Simulation summary

[GGA-PBE] Li2NbO6Os (R3, No. 146): formation energy = -1.93 eV/atom
[GGA-PBEsol] TaW7 (Cmmm): bulk modulus = 308 GPa
[rSCAN] zincblende copper(I) iodide, +1% biaxial strain in the (111) plane: computed smallest direct gap = 1.468 eV [experiment: unstrained CuI (γ, zincblende, F-43m): band gap 3.12 eV (0 K, direct)]
[GGA-PBEsol] CaP2Pd2 (I4/mmm, No. 139): lowest optical phonon at the zone centre (negative if imaginary) = 80.15 cm⁻¹